Calculated properties

According to vdW-DF-cx, Ti3WIr2 (P4/mmm, #123) (remark: doubtful: it includes the strain energy of another functional's geometry) has an E_form of -0.67 eV/atom. According to PBEsol, ScHfIrAg (F-43m, #216) (remark: without LO-TO splitting) has a highest optical phonon frequency at Γ of 228 cm⁻¹. According to HSE06+D3, Zr2PtS6 (P-3m1, #164) (uniaxial strain ε = +1% along [1-100]) has a theoretical VBM–CBM gap of 1.32 eV. At the v2-sregTM level, WTlOBr4 (C2/m, #12) (biaxial ε∥ = +1.6%, (100) plane) shows a theoretical VBM–CBM gap of 0.00 eV.